| compound | symmetry | system | functional | remark | result |
|---|---|---|---|---|---|
| NaSrBO3 | No. 14 | - | HSEsol | - | calculated width of the largest electronic gap close to E_F 5.535 eV; calculated highest occupied to lowest unoccupied eigenvalue gap 5.535 eV |
| SiO2 | No. 12 | point defect H_O (site 4 of 8), 1 out of 24 | DFT (r2SCAN) | - | substitution energy E_sub 7.06 eV |
| Au5Ag6Ga | - | (001)-oriented film, thickness ≈ 12 Å, indexed as {110} in the underlying tetragonal cell, Li substituted for the outermost Ag | HSEsol | - | workfunction 3.90 eV |
| TiWRu3Ni3 | No. 115 | - | DFT (PBEsol) | - | near-Fermi-level density of states (DOS, window half-width ≈ 0.4 eV) 0.844 states/eV per atom |
| Sc2HfZr3Zn6 | No. 107 | - | PET-MAD-S 1.6 (machine-learned potential) | - | bulk modulus B 94 GPa |
| NiSn6Bi | No. 12 | - | SG4 | - | near-Fermi-level density of states (DOS, window half-width ≈ 0.4 eV) 0.483 states/eV per atom |
| AuCu4Sn | No. 216 | point defect Ga_Sn, 1 out of 4 | DFT (r2SCAN) | doubtful | substitution energy E_sub -0.03 eV |
| CsKLiAlH6 | No. 216 | - | DFT (PBEsol) | doubtful: the cell and its end members may not have kept one structure | enthalpy of mixing ΔH_mix from the Fm-3m end members K2LiAlH6 and Cs2LiAlH6 14.71 meV per atom |
| Hf2ZrTi2S10 | No. 164 | point defect F_i^0, calculated in a cell of 45 atoms | r2SCAN+D3(BJ) | - | maximum change in position of a host atom 0.480 Å |
| ZrPd2O6 | P-31m | Ag substituting for Pd, 1 in 6 | DFT-LDA | doubtful: it includes the strain energy of another functional's geometry | substitution energy E_sub 2.44 eV |
| Na2TiTeO6 | No. 148 | point defect Te_Ti^0, calculated in a cell of 40 atoms | DFT (r2SCAN) | - | mean radial shift ⟨Δr⟩ of the defect's first neighbours (negative if inward) 0.119 Å; maximum change in position of a host atom 0.240 Å |
| W2Co3Ni3 | No. 155 | (10-10) facet, film thickness 3.9 Å | r2SCAN+rVV10 | - | workfunction 4.81 eV |
| Hf3Au2Al | No. 227 | - | r2SCAN+D3(BJ) | - | E_f -0.46 eV/atom |
| ZrTi2N3 | No. 164 | point defect O_N (site 4 of 4), 1 out of 24 | DFT-LDA | doubtful: it includes the strain energy of another functional's geometry | substitution energy E_sub -1.45 eV |
| PbTi3O7 | No. 11 | - | hybrid DFT (HSE06) | - | calculated bandgap 3.26 eV |
| ScGaO3 | No. 194 | - | MACE-MPA-0 (machine-learned potential) | - | volume per atom 11.4 Å^3/atom |
| GaAl4N5 | No. 82 | (100) facet, film thickness 3.5 Å | DFT (PBEsol) | - | specific surface energy 3.52 J/m² |
| MgRuAs | No. 62 | point defect Mg_Ru^0, relative to the pure elements, supercell of 24 atoms | rev-vdW-DF2 | doubtful: it includes the strain energy of another functional's geometry | ΔE_f 0.91 eV |
| CaZnPH | P63mc | neutral H vacancy, 32-atom cell | r2SCAN+D4 | - | calculated width of the largest electronic gap close to E_F 0.350 eV; calculated highest occupied to lowest unoccupied eigenvalue gap 0.212 eV |
| ScPb2 | No. 11 | - | optPBE-vdW | - | near-Fermi-level density of states (DOS, window half-width ≈ 0.4 eV) 0.676 states/eV per atom |
| HfNb6Mo2 | No. 12 | (001) facet, film thickness 9.3 Å | DFT (r2SCAN) | - | specific surface energy 2.42 J/m² |
| Sn4S3Se4Te | No. 160 | point defect Te_Sn^0 (next to 3 S and 3 Se), relative to the pure elements, supercell of 24 atoms | r2SCAN+SOC | doubtful: it includes the strain energy of another functional's geometry | ΔE_f 1.61 eV |
| Hf3Se4Te2 | No. 12 | point defect V_Hf^0 (next to 6 Se), relative to the pure elements, supercell of 27 atoms | MACE-MPA-0+D3(BJ) (machine-learned potential) | - | ΔE_f 5.76 eV |
| BiSO | No. 139 | - | DFT (PBEsol) | without LO-TO splitting | top zone-centre optical mode 506 1/cm |